Simulation summary

ZnBeSe2 (Pna2_1, no. 33) / HSE06 / theoretical band-gap energy: 3.70 eV
KZr2AsN2 (P-3m1, no. 164) / r2SCAN / density: 5.22 g/cm3 / energy above the convex hull of competing phases: 234 meV per atom / cohesive energy E_c: 5.38 eV/atom / density of states at the Fermi level: 0.10 per eV per atom
SrGeOSe2 (P2_12_12_1, no. 19), (001) surface / r²SCAN+rVV10 / surface energy: 0.57 J m-2
Ga3Te2S (Cm, no. 8), (011) surface / r²SCAN+rVV10 / surface energy: 0.51 J m-2